First-principles data

Compound  Symmetry  System  expt.  Functional  Remark  Result
trigonal ordered AlAs0.5Sb0.5(11-20) slab  P3m1  6.3 Å thin film  -  PBEsol  -  electron affinity χ 4.59 eV
tetragonal ordered In0.25Ga0.25Al0.5N  P-42m  In_Al[0], calculated in a cell of 32 atoms  -  PBE0@PBE  -  calculated largest gap near E_F 3.531 eV; calculated energy gap between occupied and unoccupied states 3.531 eV
Pt2Mo-type VNi2(001) slab  Immm  11.4 Å thin film  -  PBE  -  work function φ 4.86 eV
orthorhombic HfSiSn2O8  Immm  -  -  RPBE  -  calculated E_gap 2.01 eV
trigonal NbMoS3Se  P3m1  P_S (site 1 of 3), sublattice concentration 1/12  -  r2SCAN+D3(BJ)  doubtful: the cells may differ in a second way, such as a distortion that only some of them made, so their differences needn't come from the stated change  density of states within about 0.4 eV of the Fermi energy 0.407 states/eV per atom
BeTiB  P-6m2  -  -  PBE  -  density of states within about 0.2 eV of the Fermi energy 0.400 states/eV per atom; mean carrier speed at the Fermi energy 4.788 10⁵ m/s
triclinic Hf4TiSnS12  P-1  freestanding sheet, 1 layer thick  -  rev-vdW-DF2  -  E_vac − E_VBM 6.51 eV
ZnS  P3m1  Cl substituting for S (site 8 of 8), 12.5% Cl  -  r2SCAN  doubtful: the moment doesn't fit the electron count, so bands are partly filled on this k-mesh  net spin magnetic moment per cell 0.510 μB; maximum atom-resolved spin moment 0.156 μB
orthorhombic IrNi2Au  Pmmm  -  -  PBE  -  density of states within about 0.2 eV of the Fermi energy 1.478 states/eV per atom; mean carrier speed at the Fermi energy 2.057 10⁵ m/s; near-E_F spin polarization -1.43 %; shear modulus (VRH average) 73.65 GPa; Hill Young's modulus E_H 196.2 GPa; maximum atom-resolved spin moment 0.321 μB
monoclinic Ni3Al4(001) slab  C2/m  4.5 Å thin film  -  LDA  doubtful: it includes the strain energy of another functional's geometry  surface energy 1.90 J/m^2
monoclinic YAlSc4In2N8  C2/m  -  -  TPSS  -  effective mass of electrons 0.39 m₀
In8AsPSb6  Imm2  -  -  WC  -  enthalpy of formation -0.08 eV atom⁻¹
NaLiY2Se4  C2/m  (010) surface, 4.1 Å film  -  PBEsol  -  surface energy 0.63 J/m^2
orthorhombic Fe5Ni3  C222  Zn_Fe (site 3 of 4), +2% biaxial strain in the (001) plane (cubic {110}), 20% Zn substitution  -  LDA (VWN)  -  density of states within about 0.4 eV of the Fermi energy 1.060 states/eV per atom; near-E_F spin polarization -40.64 %; net spin magnetic moment per cell 11.27 μB; maximum atom-resolved spin moment 2.493 μB
corundum-type In2O3  R-3c  (0001) surface, 7.3 Å film  In2O3 (Ia-3): ionisation energy = 8.15 eV  PBEsol+D3(BJ)  -  E_vac − E_VBM 6.73 eV
monoclinic InGaO3(100) slab  C2/m  6.3 Å thin film  bulk InGaO3 (β-Ga2O3 type, C2/m): band gap = 3.3 eV (approximate)  HSE06@PBE  doubtful: differences from other cells or methods may come from unequal k-meshes, smearings or other settings  calculated E_gap 3.57 eV
orthorhombic TiTaSi4  F222  Va_Ti[0], 36-site supercell, all Δμ = 0 relative to the elemental phases  -  PBEsol  -  formation energy 4.02 eV
tetragonal ZrTa2C3(001) slab  I4/mmm  6.8 Å thin film  -  MACE-MPA-0 (machine-learned potential)  -  surface energy 2.15 J/m^2
trigonal Ga3As2Sb(11-20) slab  P3m1  8.2 Å thin film  -  r2SCAN  doubtful: it includes the strain energy of another functional's geometry  surface energy 0.59 J/m^2
GaAl3AsSb3  R3m  (11-20) surface, 4.3 Å film  -  PBE  -  mean nearest-neighbour distance 2.563 Å; slab thickness between the outermost nuclei 2.871 Å; minimum nearest-neighbour distance 2.421 Å
cubic V3MoCo4Si4  P-43m  -  -  RPBE  doubtful  density of states within about 0.4 eV of the Fermi energy 0.430 states/eV per atom
trigonal ScInSe3  P3m1  freestanding sheet, 1 layer thick  -  PBE+D3(BJ)  doubtful  E_vac − E_VBM 4.71 eV
tetragonal Hf2Si2PI  P4mm  Si_P[0], calculated in a cell of 24 atoms  -  PBE  -  density of states within about 0.4 eV of the Fermi energy 0.290 states/eV per atom
monoclinic ordered Fe3NiAs1.5P0.5  Pm  -  -  PBEsol  -  theoretical density 8.461 g/cc; mean nearest-neighbour distance 2.248 Å; lattice parameter a 5.720 Å; cell parameter along the b axis 3.607 Å; c 6.736 Å; lattice parameter β (conventional cell) 90.12 deg